Q: What does HSE06 hybrid DFT give for CoCu2Ru (P4/mmm, no. 123)?
A: The electronic DOS in a window of about ±0.4 eV centered on the Fermi energy is 0.449 states/eV per atom, the spin polarisation of the electronic states near the Fermi level is 3.36 % and the highest spin magnetic moment among all atomic sites is 2.265 μB.

Task: estimate the DFT-LDA result for the (100) surface of V8Cr (I4/mmm) (17.7 Å film) (remark: doubtful: it includes the strain energy of another functional's geometry).
Answer: surface energy σ 2.87 J/m²

Task: estimate the DFT (PBEsol) result for the GeHfN2O(0 1 0) surface (Cc, no. 9) (12.3 Å film).
Answer: EA 2.97 eV

Q: What does r2SCAN meta-GGA give for substitutional indium on the lead site (site 1 of 2) in O4Pb3 (Pbam, no. 55) (1 in 12)?
A: The substitution energy is -0.76 eV.

Task: estimate the PET-OMAD-S (machine-learned potential) result for substitutional selenium on the tellurium site (site 3 of 3) in MgTe3Zn2 (Cc, no. 9) (1 in 18).
Answer: substitution energy -0.47 eV

Task: estimate the r2SCAN meta-GGA result for the (001) surface of CsC2N5 (C2/c) (6.0 Å film).
Answer: ionization potential 6.85 eV

Q: What does HSE06 hybrid DFT give for the (101) surface of MoIr2 (I41/amd) (7.6 Å film) (remark: doubtful: it includes the strain energy of another functional's geometry)?
A: The surface energy σ is 3.60 J/m².

In the lab, Pt3Ti (P63/mmc) shows a = 5.52, c = 9.019 Å (D0_24).
Q: What does r2SCAN meta-GGA give for D024 Pt3Ti (P63/mmc, no. 194)?
A: The unit-cell edge length a is 5.550 Å and the lattice constant c is 9.040 Å.

Q: What does HSE06 hybrid DFT give for the neutral sulfur vacancy (site 3 of 3) in ordered ZnS0.375Te0.625 (Pm, no. 6) (32-atom cell, from the pure elements) (remark: doubtful: it includes the strain energy of another functional's geometry)?
A: The formation energy E_f is 3.79 eV.

Q: What does PET-MAD-S 1.6 (machine-learned potential) give for AlCaPt2Sc (I-4m2, no. 119)?
A: The V/N is 20.5 Å^3/atom.

Task: estimate the HSE06@PBE result for the ordered Sn0.5Ge0.5Se0.5Te0.5(11-20) surface (R3m, no. 160) (6.3 Å film).
Answer: ionization potential 5.00 eV

Task: estimate the r2SCAN meta-GGA result for the γ-NOTa(0 0 1) surface (19.2 Å film).
Answer: surface energy σ 1.23 J/m²

Q: What does DFT-LDA give for Bi substituting for Se in Cu2ZnSnSe4 (I-42m) (1 in 16) (remark: doubtful: it includes the strain energy of another functional's geometry)?
A: The substitution energy is 1.59 eV.

Task: estimate the optPBE-vdW result for the neutral iridium vacancy (next to 8 Ir and 4 Ni) in Ir6NiRu (P4/mmm, no. 123) (32-atom cell).
Answer: electronic DOS in a window of about ±0.4 eV centered on the Fermi energy 1.150 states/eV per atom

Task: estimate the DFT (PBEsol) result for substitutional arsenic on the germanium site (next to 2 Ge, 4 Hf and 3 Zr) in ordered Hf0.5Zr0.5Ge (Pmc21, no. 26) (1 in 16).
Answer: electronic DOS in a window of about ±0.4 eV centered on the Fermi energy 0.324 states/eV per atom

Task: estimate the MACE-MPA-0 (machine-learned potential) result for substitutional chromium on the aluminum site in AlCo2Si2 (P-3m1, no. 164) (1 in 6).
Answer: substitution energy 1.55 eV